Calculated properties

compound	space group	case	functional	remark	result
bare Mo(110)	-	Cl atom (bonded to Si, and to Mo of the surface; one of 2 alike) of intact adsorbed SiMeCl3, coverage 0.89 per nm²	r2SCAN ΔSCF on r2SCAN+rVV10 geometries	not checked against measurements; at best metastable, as a reacted form is lower	core-level Cl 2p3/2 binding-energy shift (relative to Cl bonded to Si in gaseous SiMeCl3, after adding the adsorbate-free surface's work function) -0.96 eV; initial-state part of the Cl 2p3/2 shift (relative to Cl bonded to Si in gaseous SiMeCl3, after adding the adsorbate-free surface's work function) 1.63 eV; final-state (screening) part of the Cl 2p3/2 shift (relative to Cl bonded to Si in gaseous SiMeCl3, after adding the adsorbate-free surface's work function) -2.59 eV
amorphous phase of Ru₃₅Mo₆₅	-	liquid-quenched, without atomic vibrations	r2SCAN + Kubo-Greenwood on PBEsol geometries	this method missed its lab check on glasses; not fully relaxed; a learned potential made the glass	residual resistivity 104 μΩ·cm
Cl-modified Cu(110) (16.7 Cl nm⁻² added to the bare surface)	-	recoil ejection of Cl from the surface, one trajectory with 5.866 eV imparted along the outward normal to Cl lying 2.61 Å below the uppermost atom and held to the surface by 2 Cl-Cu bonds, 0.72 nm² surface cell at 0 K	r2SCAN molecular dynamics	-	restoring force on the chlorine atom at t = 77.76 fs 0.94 eV/Å; restoring force on the chlorine atom at t = 91.66 fs 0.69 eV/Å; restoring force on the chlorine atom at t = 110.13 fs 0.45 eV/Å; restoring force on the chlorine atom at t = 130.1 fs 0.31 eV/Å; restoring force on the chlorine atom at t = 147.74 fs 0.20 eV/Å
3C-SiC	F-43m	Pt on Si's site, net spin 0 μB at charge +2 and 1 μB at charge +1	DD-r2SCAN + one-dimensional multiphonon theory with HSE06 coupling	the same atoms are lower as another defect; the carrier changes its orbital on the way; such values missed their lab check badly, and real capture can be far faster	hole-capture cross section of the +1 charge state at 300 K, direct multiphonon process 1.5e-19 cm²
reaction in which HCl cleaves the Zr–N bond of Zr(OH)₃-NH₂, a model fragment of an oxidised zirconium nitride surface, in an aqueous medium	-	reactants plus 3 explicit H2O, preformed etchant complex conc. 1 M, incoming group attaches to the metal first	ωB97M-V/SMD//B3LYP-D4	this method missed its lab check; the metal has fewer neighbors than in many solids, so may react far more easily than its film; the metal may hold too few waters; ωB97M-V's barriers on metals are below measured ones	ΔG‡ component at 25 °C from the electronic energy in vacuum -17.6 kJ mol⁻¹; continuum solvation correction ΔΔG_solv to the free-energy barrier at 25 °C 62.4 kJ mol⁻¹; −TΔS‡ at 25 °C 6.1 kJ mol⁻¹
a-InZnO (In:Zn = 5:1)	-	In atom (bonded to 5 O; 2.70 Å from the defect) at an O vacancy (charge +2; the missing O was bonded to 4 In; nearest metals In at 2.3 Å, In at 2.7 Å, In at 2.7 Å, In at 2.9 Å and In at 3.5 Å)	r2SCAN meta-GGA	such values missed their lab check, which had only other elements; a learned potential made the glass; includes a lasting rearrangement of the glass	QCC C_Q for In-115 417 MHz; η_Q 0.44
β-PbF2(111)	-	reaction Pb* + F* + H2(g) → PbH* + HF(g) at a top Pb atom (originally bonded to 7 F), 1.35 nm² cell	ωB97M-V//r2SCAN+rVV10	not checked against measurements; may include a rearrangement of the surface	ligand uptake energy (negative = exothermic) 1.67 eV
ordered AlSb₀.₅As₀.₅	P-4m2	point defect Pb_Al, chemically ordered alloy	HSE06 hybrid DFT	-	minimum Pb–As interatomic distance in charge state +1 2.70 Å; magnitude of the Pb displacement from its lattice site for defect charge +1 0.04 Å; minimum Pb–As interatomic distance in charge state 0 2.79 Å; magnitude of the Pb displacement from its lattice site for defect charge 0 0.14 Å